With optB88-vdW, we obtain for Ti substituting for Al in PdAl2 (Fm-3m) (1 in 32) (remark: doubtful) a DOS within ~0.4 eV of E_F of 0.394 states/eV per atom.
Calculations on Cd substituting for Ga in Sr2RuGa6 (P-3) (1 in 18) with HSE06 yield a DOS within ~0.4 eV of E_F of 0.346 states/eV per atom.